Calculated properties

Q: What does r²SCAN+rVV10 give for the band of the O-H stretch of weakly hydrogen-bonded OH bonded to Si (the lower in wavenumber of 2 such; one mode per cell) at the reacting site before the step O-HfI3* + NH3 → O-HfI2(NH2)* + HI (earlier: HfI4 binds at O-H and loses I as HI) on SiO₂(101) (α-cristobalite, 4.9 single silanols/nm²) (slab model with a cell area of 1.6 nm²) (remark: such values missed their lab check in r2SCAN+rVV10; rough for a hydrogen-bonded group)?
A: The anharmonic wavenumber (Morse estimate) is 3393 cm-1.